Simulation summary

- SrCu4Ag (F-43m): r2SCAN wavelength of the dip in R(λ) 500 nm, R at the reflectance dip 53 %
- BaMoF7 (P2_1/m): r2SCAN+U effective DOS N_v (T = 300 K) 1.1e+21 per cm³, separation of the two highest valence bands in the VBM spin channel 0.00 eV, absolute energy difference between the majority- and minority-spin VBMs 2.28 eV
- KMnHP3O10 (P-1): r2SCAN+U elastic stiffness constant C44 41.2 GPa, elastic stiffness constant C55 29.6 GPa, elastic stiffness constant C66 21.3 GPa, elastic stiffness constant C14 12.3 GPa, elastic stiffness constant C15 -14.3 GPa, elastic stiffness constant C16 -3.7 GPa
- K2Ca2USe6 (C2/m): r2SCAN+rVV10 average K Bader charge 0.81 e, average Ca Bader charge 1.49 e, average U Bader charge 2.02 e, average Se Bader charge -1.10 e
- Ba3As2 (I-42d): r2SCAN+rVV10 basal-plane hole effective mass 0.68 m_0, hole mass parallel to the c-axis 1.7 m_0
- MgHgTe2 (C2/c): r2SCAN+rVV10 calculated minimum vertical gap between the valence and conduction bands 1.85 eV, calculated SOC-corrected band gap 1.44 eV
- Cu8TeS5 (F-43m): r2SCAN mean Bader basin volume V_Bader of Cu 13.3 Å³, mean Bader basin volume V_Bader of Te 33.2 Å³, mean Bader basin volume V_Bader of S 20.2 Å³
- BiFe2Cl8 (C2/m): r2SCAN+U+rVV10 electron DOS effective mass 7.1 m_0, conduction band effective density of states N_c at 300 K 4.7e+20 per cm³, spacing of the two lowest conduction bands in the spin channel of the CBM 1.66 eV, hole effective mass 7.7 m_0, valence band DOS mass 9.7 m_0, effective DOS N_v (T = 300 K) 7.6e+20 per cm³
- ScRu2Al (P4/mmm): r2SCAN minimum Ru–Al interatomic distance 2.68 Å, minimum Sc–Ru interatomic distance 2.68 Å
- Ni5CuAl4 (P4/mmm): r2SCAN volume per atom 12 Å3/atom
- La6Ru2Pd (C2/m): r2SCAN Re ε_r at 633 nm wavelength 4.5, imaginary relative permittivity (2nk) at 633 nm 19
- Ca2LaRhPt2Pb3 (Amm2): r2SCAN Pb-6p N(E_F) per eV per Pb atom 0.77
- BaIn6Sn (P4/mmm): r2SCAN mean Bader basin volume V_Bader of Ba 31.1 Å³, mean Bader basin volume V_Bader of In 30.2 Å³, mean Bader basin volume V_Bader of Sn 29.7 Å³
- Ca4Mn3SbO12 (P-1): r2SCAN+U total magnetic moment per atom 0.5 μB per atom
- KAgCoCl5 (C2/c): r2SCAN+U+rVV10 electron DOS effective mass 7.1 m_0, conduction band effective density of states N_c at 300 K 4.7e+20 per cm³, spacing of the two lowest conduction bands in the spin channel of the CBM 0.00 eV, hole effective mass 4.0 m_0, valence band DOS mass 8.0 m_0, effective DOS N_v (T = 300 K) 5.7e+20 per cm³
- Zr2TiZn2 (Cmmm): r2SCAN magnitude of the Ti quadrupole coupling constant 8.87 MHz, position of the highest-frequency peak in the titanium NQR spectrum 1.87 MHz, EFG V_zz (Zn) 6.96 ×10²¹ V/m², EFG asymmetry (Zn) 0.05, magnitude of the Zn quadrupole coupling constant 20.5 MHz, position of the highest-frequency peak in the zinc NQR spectrum 6.16 MHz
- CuAg6 (C2/m): r2SCAN volume per atom 16 Å3/atom
- Sr2ZrIr4Ge3 (P-4m2): r2SCAN interband contribution to ε_2 at 3 eV 17, interband contribution to ε_2 at 5 eV 7.8
- ScNiRhGe3 (I4/mmm): r2SCAN plasma energy 3.66 eV, Fermi velocity v_F (rms) 4.68 ×10⁵ m/s, bulk resistivity × electron mean free path 17.9 ×10⁻¹⁶ Ω m², lowest plasma frequency ω_p 3.20 eV, plasma frequency along the direction where it is highest 3.87 eV, electrical resistivity times electron mean free path (ρ·λ) for transport along the best axis 15.8 ×10⁻¹⁶ Ω m²
- Pd2Pt3Zn4 (P-3m1): r2SCAN interband contribution to ε_2 at 3 eV 8.9, interband contribution to ε_2 at 5 eV 6.2
- FeSn2V3(PO4)6 (P1): r2SCAN+U calculated logarithmic volume derivative of the minimum direct bandgap 2.45 eV, logarithmic derivative of the magnetic moment with respect to volume 0.06, inverse volume compressibility 45.8 GPa
- C7H5Cl2NO (Cc): HSE06 calculated minimum vertical gap between the valence and conduction bands 4.79 eV, calculated SOC-corrected band gap 4.63 eV
- FeC6H2O4N2·2H2O (P-1): r2SCAN+rVV10 electron effective mass m_e* at 11° from c 0.49 m_0, electron effective mass along a direction 25° from [1−10] 1.5 m_0, electron effective mass m* along a direction tilted 15° from the reciprocal axis b* 2.9 m_0
- V3Zn2C (P4_132): r2SCAN V-3d N(E_F) per eV per V atom 0.85, Zn-3d N(E_F) per eV per Zn atom 0.022, C-2p N(E_F) per eV per C atom 0.067